Simulation summary

When an O atom (bonded to C, and to 2 Mo of the surface; O-C 1.19 Å, O-surface Mo 2.36 to 2.58 Å) of intact adsorbed W(CO)6 on Mo(110), with half a layer of O in threefold hollows (2×1) (coverage 0.89 per nm²) is calculated with PBEsol ΔSCF on r²SCAN+rVV10 geometries (remark: its lab check passed, but had no case like this; at best metastable, as a reacted form is lower), the O 1s XPS peak position on a Fermi-referenced binding-energy scale calibrated with one measured line is 532.71 eV. When an O atom (in ClOS; bonded to S, and to Si of the surface) of reacted SOCl2 (split into ClOS (on Si) and Cl (on Ge)) on (100)-oriented Si0.5Ge0.5 in the 2×1 dimer reconstruction with one chemisorbed H at every dimer atom (adsorbed at an areal density of 0.82/nm²) is calculated with HSE06 ΔSCF on r²SCAN+rVV10 geometries (remark: its lab check passed, but had no case like this; one random arrangement of the alloy; other products may be lower), the E_B(O 1s) (adsorbate-free surface E_vac = 0, calibrated to one experimental line) is 536.83 eV. When an O atom (in ClMoO2; bonded to Mo; accepting an H bond from O; one of 2 alike) of the adsorbed product of the step O-H* + MoO2Cl2 → O-MoO2Cl* + HCl on hydroxylated rutile SnO2(110), with 4.7 terminal OH and 4.7 bridging OH per nm² (adsorbed at an areal density of 0.78/nm²) is calculated with PBEsol ΔSCF on r²SCAN+rVV10 geometries (remark: its lab check passed, but had no case like this; the product may have lower forms), the E_B(O 1s) (adsorbate-free surface E_vac = 0, calibrated to one experimental line) is 535.97 eV and the O 1s relative binding energy (substrate line set to zero) is 0.03 eV. When a surface O atom (bonded to H and Si, and to Hf of the adsorbate; 0.3 Å below the adsorbate-free surface's top heavy atom) beside the adsorbed product of the step (O)2HfCl2* + H2O → (O)2HfCl(OH)* + HCl (earlier: HfCl4 binds at O-H and loses Cl as HCl, then the grafted group loses Cl as HCl to another O-H) on amorphous SiO2 surface with OH at an areal density of 4.1 nm⁻² (adsorbed at an areal density of 0.69/nm²) is calculated with HSE06 ΔSCF on r²SCAN+rVV10 geometries (remark: its lab check passed, but had no case like this; one small patch, and a learned potential made the glass; the surface is metastable, as it has a lower form; the product may have lower forms), the E_B(O 1s) (adsorbate-free surface E_vac = 0, calibrated to one experimental line) is 539.85 eV and the O 1s relative binding energy (substrate line set to zero) is 1.68 eV. When an O atom (in CH3O3S; bonded to S; accepting an H bond from O) of the adsorbed product of the step OH* + MeSO3H → O3SMe* + H2O on HfO2(-111) (monoclinic, hydroxylated, 2.3 terminal OH nm⁻² + 2.3 bridging OH nm⁻²) (adsorbed at an areal density of 0.76/nm²) is calculated with HSE06 ΔSCF on r²SCAN+rVV10 geometries (remark: its lab check passed, but had no case like this; the product may have lower forms), the E_B(O 1s) (adsorbate-free surface E_vac = 0, calibrated to one experimental line) is 537.30 eV and the O 1s relative binding energy (substrate line set to zero) is 2.11 eV. We ran PBEsol ΔSCF on r²SCAN+rVV10 geometries on a surface O atom (bonded to 2 Al; accepting an H bond from N; 2.4 Å below the adsorbate-free surface's top heavy atom) beside reacted W(NtBu)2(NMe2)2 (turned into C12H31N4W (with H from the slab, on O)) on amorphous Al2O3 with 7.2 OH per nm² (coverage 0.45 per nm²) (remark: its lab check passed, but had no case like this; one small patch, and a learned potential made the glass; the surface is metastable, as it has a lower form; other products may be lower) and found that its E_B(O 1s) (adsorbate-free surface E_vac = 0, calibrated to one experimental line) is 535.45 eV and its O 1s relative binding energy (substrate line set to zero) is -0.59 eV. We ran PBEsol ΔSCF on r²SCAN+rVV10 geometries on an O atom (in C2H4O2; bonded to C, and to Si of the surface) of reacted acetic acid (inserted into a surface Si-Si bond) on NH2/H-terminated Si(100)-(2×1) (one of each per dimer, all NH2 on the same side of the dimer row) (adsorbed at an areal density of 0.85/nm²) (remark: other products may be lower) and found that its E_B(O 1s) (adsorbate-free surface E_vac = 0, calibrated to one experimental line) is 535.89 eV. When an O atom (bonded to C; O-C 1.14 Å; one of 2 alike) of intact adsorbed Ni(CO)4 on clean NiAl(110) surface (adsorbed at an areal density of 1.08/nm²) is calculated with r²SCAN ΔSCF on r²SCAN+rVV10 geometries (remark: its lab check passed, but had no case like this; partly dissociated, with a bond stretched by over 18%; at best metastable, as a reacted form is lower), the O 1s XPS peak position on a Fermi-referenced binding-energy scale calibrated with one measured line is 533.10 eV. We ran PBEsol ΔSCF on r²SCAN+rVV10 geometries on a surface O atom (bonded to H and 2 Ti, and to Mo of the adsorbate; 1.3 Å below the adsorbate-free surface's top heavy atom) beside the adsorbed product of the step O-H* + MoO2Cl2 → O-MoO2Cl* + HCl on hydroxylated (001) face of anatase-phase TiO2 bearing 4.7 terminal OH groups per square nanometer (adsorbed at an areal density of 0.78/nm²) (remark: its lab check passed, but had no case like this; the real surface's full reconstruction is left out; the product may have lower forms) and found that its E_B(O 1s) (adsorbate-free surface E_vac = 0, calibrated to one experimental line) is 536.99 eV and its O 1s relative binding energy (substrate line set to zero) is 1.31 eV. We ran PBEsol ΔSCF on r²SCAN+rVV10 geometries on an O atom (in C4CoO4; bonded to C; O-C 1.15 Å; one of 6 alike) of reacted Co2(CO)8 (split into 2 × C4CoO4 (on Co and Si)) on clean CoSi2(111) surface with Si–Co–Si trilayer termination (adsorbed at an areal density of 0.91/nm²) (remark: its lab check passed, but had no case like this; other products may be lower) and found that its O 1s XPS peak position on a Fermi-referenced binding-energy scale calibrated with one measured line is 532.67 eV. When an O atom (bonded to 2 Hf at 1.97 to 2.10 Å and 1 Ti at 2.08 Å; 3.0 Å from the defect's centre; 2.0 Å into the monoclinic HfO2(010) from the electrode's outer plane) at interstitial F (2.0 Å into the monoclinic HfO2(010) from the electrode's outer plane) in a stack of TiN(001)/m-HfO2(010)/TiN(001) stack is calculated with r²SCAN ΔSCF (remark: atoms' shifts narrowly missed their lab check; one small model of the interface; the stack has a lower, rebuilt form; includes a wider rearrangement of the stack; atoms move off their sites; the oxide's binding energies are probably too high), the Fermi-level-referenced O 1s binding energy (calibrated with one measured line) is 530.79 eV. When an O atom (in C10H10Co2O4; bonded to C; O-C 1.15 Å; one of 2 alike) of reacted dicobalt hexacarbonyl tert-butylacetylene (split into C10H10Co2O4 (on Ir), CO (on Ir and O) and CO2 (with O from the slab, with no bond to the surface)) on p(2×2)-O/Ir(111) (0.25 ML, fcc hollow) (adsorbed at an areal density of 0.98/nm²) is calculated with RPBE ΔSCF on r²SCAN+rVV10 geometries (remark: its lab check passed, but had no case like this; other products may be lower), the O 1s XPS peak position on a Fermi-referenced binding-energy scale calibrated with one measured line is 531.86 eV.